NaCrPO4 (#82); r2SCAN+U+rVV10; volumetric mass density: 3.03 g/cm^3; energy relative to competing phases: 144 meV atom⁻¹
cotunnite HfO2 (Pnma); DFT-PBE; volumetric mass density: 11.46 g/cm^3; energy relative to competing phases: 141 meV atom⁻¹; cohesive energy Ec: 7.54 eV atom⁻¹; vs experimental value: HfO2 (monoclinic, P21/c): cohesive energy = 7.81 eV per atom (atomization enthalpy at 298 K, thermochemical cycle); HfO2 (phase not stated): density = 10.2 g/cm³
KMg4Sb3 (#166); DFT-PBE; volumetric mass density: 3.35 g/cm^3; cohesive energy Ec: 2.34 eV atom⁻¹
Cu2MoSe4 (#111); r2SCAN+rVV10; volumetric mass density: 5.40 g/cm^3; cohesive energy Ec: 3.97 eV atom⁻¹
Na2ZnGe (#63); DFT-r2SCAN; volumetric mass density: 3.33 g/cm^3; energy relative to competing phases: -45 meV atom⁻¹; cohesive energy Ec: 2.08 eV atom⁻¹; N(EF): 0.059 per eV per atom
Ba5Zn5Tl (#187); DFT-r2SCAN; volumetric mass density: 5.77 g/cm^3; energy relative to competing phases: -3 meV atom⁻¹; cohesive energy Ec: 2.05 eV atom⁻¹; N(EF): 0.69 per eV per atom
Ba3Ho2O6 (#167); DFT-HSE06; volumetric mass density: 7.15 g/cm^3; energy relative to competing phases: 20 meV atom⁻¹
C14 TiMn2; DFT-r2SCAN; volumetric mass density: 6.15 g/cm^3; cohesive energy Ec: 3.85 eV atom⁻¹; N(EF): 0.561 per eV per atom